DFT results

Within MS-B86bl, a neutral Pd vacancy (4-fold site) in Ca2Pd3AuGa4 [P-4m2] (supercell of 30 atoms) is found to have an electronic density of states near the Fermi level (within about 0.4 eV) of 0.473 states/eV per atom.

Within r²SCAN, a neutral Te vacancy (site 2 of 2) in NbMo3Se6Te2 [P3m1] (supercell of 36 atoms) is found to have an electronic density of states near the Fermi level (within about 0.4 eV) of 0.261 states/eV per atom.

Ta substituting for Hf in HfTiCu3 [P4/nmm] (1 in 8) was studied in r2SCAN+SOC, where its electronic density of states near the Fermi level (within about 0.4 eV) equals 0.446 states/eV per atom.

A W-for-Mn substitution (site 1 of 2) in Mn2FeNi [I-4m2] (on 1 of 16 sublattice sites) was studied in r²SCAN, where its electronic density of states near the Fermi level (within about 0.4 eV) equals 0.806 states/eV per atom and its spin polarisation in the vicinity of the Fermi level equals -49.77 %.

spinel Mg2VO4 was studied in HSE, where its electronic density of states near the Fermi level (within about 0.4 eV) equals 0.000 states/eV per atom and its largest local magnetic moment (spin contribution) equals 0.811 Bohr magnetons.

Within HSE, Ga5Al7 [C2/m] is found to have an electronic density of states near the Fermi level (within about 0.4 eV) of 0.380 states/eV per atom.

A neutral Ga antisite on the Mn site in MnAu2Ga [Pmmm] (supercell of 32 atoms) was studied in r²SCAN, where its electronic density of states near the Fermi level (within about 0.4 eV) equals 0.362 states/eV per atom, its spin polarisation in the vicinity of the Fermi level equals -3.95 %, its total magnetic moment per cell equals 4.012 Bohr magnetons and its largest local magnetic moment (spin contribution) equals 4.234 Bohr magnetons.

Within LDA, a neutral B interstitial in YTi3Pd12 [P4/mmm] (32-atom cell) is found to have an electronic density of states near the Fermi level (within about 0.4 eV) of 0.930 states/eV per atom.

Within HSEsol, Zr substituting for Ti in TiTaCr4 [F-43m] (1 in 4) is found to have an electronic density of states near the Fermi level (within about 0.4 eV) of 0.407 states/eV per atom.

Within rMS-RPBEl, TiAl2 [C2/m] is found to have an electronic density of states near the Fermi level (within about 0.4 eV) of 0.456 states/eV per atom.

A Zr-for-Hf substitution (site 3 of 3) in Hf3NbMo2N6 [R3] (on 1 of 12 sublattice sites) was studied in GGA-PBEsol, where its electronic density of states near the Fermi level (within about 0.4 eV) equals 0.270 states/eV per atom.

Within HSE, a Zr-for-Nb substitution (site 1 of 2) in NbIr [Pmma] (on 1 of 12 sublattice sites) is found to have an electronic density of states near the Fermi level (within about 0.4 eV) of 0.685 states/eV per atom.

Within BEEF-vdW, a neutral N interstitial in ScNb2Rh9 [P4/mmm] (48-atom cell) is found to have an electronic density of states near the Fermi level (within about 0.4 eV) of 0.720 states/eV per atom.

Within r²SCAN, an As-for-Sc substitution (8-fold site) in Sc5Si3 [P6_3/mcm] (on 1 of 20 sublattice sites) is found to have an electronic density of states near the Fermi level (within about 0.4 eV) of 0.619 states/eV per atom.

A Ba-for-Sc substitution in AlB2-type scandium diboride (on 1 of 8 sublattice sites) was studied in HSE, where its electronic density of states near the Fermi level (within about 0.4 eV) equals 0.227 states/eV per atom.

Within r2SCAN+D3(BJ)-ATM, a Re-for-Cu substitution in L12 Au3Cu (on 1 of 8 sublattice sites) is found to have an electronic density of states near the Fermi level (within about 0.4 eV) of 0.433 states/eV per atom.

Within OFR2, V3Si4Ge2 [C2] is found to have an electronic density of states near the Fermi level (within about 0.4 eV) of 0.470 states/eV per atom.

A neutral Ti vacancy (site 2 of 5) in HfTi7C2N2 [Pmm2] (36-atom cell) was studied in r²SCAN, where its electronic density of states near the Fermi level (within about 0.4 eV) equals 0.609 states/eV per atom.

A neutral La vacancy (site 1 of 3) in La3InO3 [C2/m] (supercell of 28 atoms) was studied in r2SCAN+D3(BJ)-ATM (remark: doubtful), where its electronic density of states near the Fermi level (within about 0.4 eV) equals 0.352 states/eV per atom.

Within r2SCAN+SOC, Au substituting for Pd in Ca2PtPdSn4 [Amm2] (1 in 4) is found to have an electronic density of states near the Fermi level (within about 0.4 eV) of 0.307 states/eV per atom.

Within GGA-PBEsol, an Au-for-Mo substitution in molybdenum hemicarbide [P-31m] (with 5.56% gold) is found to have an electronic density of states near the Fermi level (within about 0.4 eV) of 0.604 states/eV per atom.

Hf3Pb [Pm-3m] was studied in LDA, where its electronic density of states near the Fermi level (within about 0.4 eV) equals 1.092 states/eV per atom.

A neutral Hf-on-Al antisite in HfFePtAl [F-43m] (32-atom cell) was studied in GGA-PBEsol, where its electronic density of states near the Fermi level (within about 0.4 eV) equals 0.494 states/eV per atom, its spin polarisation in the vicinity of the Fermi level equals 36.35 %, its total magnetic moment per cell equals 8.921 Bohr magnetons and its largest local magnetic moment (spin contribution) equals 1.235 Bohr magnetons.

Within BEEF-vdW, Fe2PtNi6 [C2/m] is found to have an electronic density of states near the Fermi level (within about 0.4 eV) of 1.010 states/eV per atom, a spin polarisation in the vicinity of the Fermi level of -57.74 % and a largest local magnetic moment (spin contribution) of 2.817 Bohr magnetons.